Calculated properties

* amorphous InGaZnO4 (cooled at 3 K/ps), O atom (neighbours Zn at 1.96 Å (which has 4 O), In at 2.04 Å (4 O), In at 2.13 Å (6 O), Zn at 2.15 Å (3 O); 2.62 Å from the defect) at an O vacancy (charge 0; the missing O was bonded to 1 In, 1 Ga and 2 Zn; nearest metals Zn at 1.7 Å, Ga at 1.8 Å, Zn at 2.3 Å, In at 2.4 Å and Zn at 2.9 Å), 1 eV broadening, energy scale calibrated to ZnO's measured peak: r2SCAN with a full core hole (remark: such values missed their lab check; a learned potential made the glass) E_onset (O K-edge, σ = 0.25 Mb) 531.22 eV, centroid energy of the O K-edge absorption spectrum between 528 and 548 eV 538.33 eV, X-ray absorption peak energy Ep (O K edge, 1st of 4 peaks) 535.0 eV, hν at the 2nd of 4 O K-edge absorption maxima 537.5 eV, O K-edge XAS peak energy E_peak (3rd of 4) 540.1 eV, energy position of peak 4 of 4 in the O K-edge X-ray absorption near-edge structure 544.3 eV